{"compound": "tetragonal Nb4Mo intermetallic", "space_group": "#87", "method": "DFT-PBEsol", "D(E) averaged from about 0.2 eV below to about 0.2 eV above E_F [states/eV per atom]": 1.118, "shear modulus (VRH average) [GPa]": 40.51, "Young's modulus (Voigt–Reuss–Hill average) [GPa]": 113.8, "C11 [GPa]": 263.1, "C12 [GPa]": 171.2, "C13 [GPa]": 154.0}